DFT results

Cu₃K₃P₂ [Cmcm], gap: own, wavelength: 589, thickness: 500; r2SCAN with spin-orbit coupling, by independent particles and with the shift to r2SCAN+rVV10's gap (remark: rough); linear absorption coefficient at a wavelength of 589 nm including spin-orbit effects: 5.68 per μm
Rb2Ge2Se5 [Cmcm], gap: HSE06, wavelength: 589, thickness: 500; r2SCAN with spin-orbit coupling, by independent particles and with the shift to HSE06's gap; linear absorption coefficient at a wavelength of 589 nm including spin-orbit effects: 0.00 per μm
InTe [P6₃/mmc], gap: HSE06, wavelength: 589, thickness: 500; r2SCAN with spin-orbit coupling, by independent particles and with the shift to HSE06's gap (remark: rough); linear absorption coefficient at a wavelength of 589 nm including spin-orbit effects: 3.02 per μm
SnSr₃Te₄ [I4/mmm], gap: HSE06, wavelength: 589, thickness: 500; r2SCAN with spin-orbit coupling, by independent particles and with the shift to HSE06's gap (remark: rough); linear absorption coefficient at a wavelength of 589 nm including spin-orbit effects: 60.77 per μm
As₂Au₂CuK₃ [C2/m], gap: HSE06, wavelength: 589, thickness: 500; r2SCAN with spin-orbit coupling, by independent particles and with the shift to HSE06's gap (remark: rough); linear absorption coefficient at a wavelength of 589 nm including spin-orbit effects: 13.77 per μm
Al₂AsGaSe₃ [Cm], gap: HSE06, wavelength: 589, thickness: 500; r2SCAN with spin-orbit coupling, by independent particles and with the shift to HSE06's gap (remark: rough); linear absorption coefficient at a wavelength of 589 nm including spin-orbit effects: 0.52 per μm
F₆P₂Se₆W₃ [P321], gap: HSE06, wavelength: 589, thickness: 500; r2SCAN with spin-orbit coupling, by independent particles and with the shift to HSE06's gap (remark: rough); linear absorption coefficient at a wavelength of 589 nm including spin-orbit effects: 7.72 per μm